| Crystal | Space group | Case | Theory | Remark | Result |
|---|---|---|---|---|---|
| Sn4(CO3)I6·H2O | P21/m | (110) surface | HSE06, with the vacuum from r²SCAN+rVV10 | - | hybrid-functional (HSE06) electron affinity at the most stable facet 3.22 eV |
| monoclinic MoMnAs₂ | P2₁/m | - | r2SCAN meta-GGA | - | incompressibility 107 GPa |
| cubic SnSb₄Se₈ | F-43m | - | r²SCAN+rVV10 | - | total magnetic moment per atom 0.00 μB per atom |
| triclinic Ag₈Zn₃Sc₄ZrF₂₈ | P1 | - | r2SCAN meta-GGA | - | density ρ 5.02 g cm⁻³; decomposition energy ΔE_d (compound minus competing phases) 72 meV atom⁻¹; energy of cohesion 4.48 eV/atom |
| tetragonal RbPt₅Ge₂ | P4/mmm | - | r2SCAN meta-GGA | the magnetic order is undecided | maximum atomic magnetic moment μ_max 0.23 Bohr magnetons; volume magnetization μ_0M 0.04 T; absolute spin polarisation at the Fermi level 12 %; energy by which FM order is favored over the best competing order 0.0 meV per magnetic atom |
| Mg2SeS | P-4m2 | neutral Mg vacancy | r²SCAN+rVV10 | - | M_tot(with vacancy) − M_tot(pristine) 0.00 Bohr magnetons |
| tetragonal CuBe₂GaS₄ | I-42m | - | r²SCAN+rVV10 | - | volume per atom 16.3 Å^3/atom |
| Y4CuTe3 | Cmcm | - | r2SCAN meta-GGA | - | ΔH_f -1.20 eV/atom |
| orthorhombic GdZn₃ | Pnma | - | r2SCAN meta-GGA | - | maximum atomic magnetic moment μ_max 7.17 Bohr magnetons; volume magnetization μ_0M 1.19 T; absolute spin polarisation at the Fermi level 34 %; energy by which FM order is favored over the best competing order 5 meV per magnetic atom |
| tetragonal ordered Cd₀.₇₅Zn₀.₂₅Te | I-42m | Pdᵢ center | the study of a defect (r²SCAN, against HSE06's band edges) | - | defect formation energy at mid-gap under the most favorable growth conditions 1.19 eV; interstitial formation energy at mid-gap (elemental reference) 0.77 eV |
| hexagonal AcTiGe₃ | P6₃/mmc | (10-10) facet | r2SCAN meta-GGA | - | γ_surf 1.07 J m-2 |
| MgSi | P21/m | dilute Zn solute | r2SCAN meta-GGA | - | ΔH_sol(Zn) -0.01 eV; dissolution energy of zinc at saturation 0.09 eV; volume change per Zn solute atom 0.7 Å^3 |
| triclinic ZnBeC₈O₈N₁₂H₂₀Cl₄ | P-1 | - | HSE06+D3 | - | theoretical energy band gap 6.03 eV |
| cubic Mn₃GaC | Pm-3m | - | r²SCAN+rVV10 | - | ΔH_f -0.18 eV/atom |
| orthorhombic ordered CdTe₀.₂₅Se₀.₇₅ | Pmm2 | - | the study of doping limits (r²SCAN+rVV10, against HSE06's band edges) | - | E_CBM − E_pin for n-type doping -0.737 eV; p-type doping limit above the VBM -0.19 eV |
| monoclinic Ba₃YO₄ | C2/m | - | r2SCAN meta-GGA | - | volume per atom 18.8 Å^3/atom |
| orthorhombic Ni₅ZnGa₂ | Cmmm | - | r2SCAN meta-GGA | - | total magnetic moment per atom 0.00 μB per atom |
| orthorhombic Ba₄BiInO₈ | Cmmm | - | DFT (PBEsol) | - | density ρ 6.99 g cm⁻³; decomposition energy ΔE_d (compound minus competing phases) -56 meV atom⁻¹ |
| perovskite MnVO₃ | Pnma | - | HSE06 hybrid DFT | - | theoretical minimum direct energy gap 1.95 eV; density ρ 5.16 g cm⁻³; decomposition energy ΔE_d (compound minus competing phases) 76 meV atom⁻¹ |
| tetragonal Ag₁₆BiCu₈P₇S₃₂ | I-4 | - | r²SCANh | - | ΔH_f -0.30 eV/atom |
| AlS | R3m | interstitial Mn | r²SCAN+rVV10, against HSE06's band edges | - | donor energy level below the bottom of the conduction band 0.76 eV; acceptor level above the VBM 1.80 eV; depth ΔE of the deepest defect level from the closer of E_c and E_v 0.76 eV |
| orthorhombic ordered Mg₀.₅Zn₀.₅ | Pmma | - | r2SCAN meta-GGA | - | density ρ 4.32 g cm⁻³; decomposition energy ΔE_d (compound minus competing phases) 43 meV atom⁻¹; energy of cohesion 1.67 eV/atom; density of states at the Fermi level 0.27 per eV per atom |
| orthorhombic ZrWMo | Imma | (121) facet | r2SCAN meta-GGA | - | γ_surf 2.91 J m-2 |
| YSeBr | Pmmn | - | r2SCAN meta-GGA | - | total magnetic moment per atom 0.00 μB per atom |